Computed values

| Formula | Space group | Theory | Volume per atom [A^3/atom] |
|---|---|---|---|
| HfAgSi2 | P4/nmm | DFT (PBEsol) | 16.2 |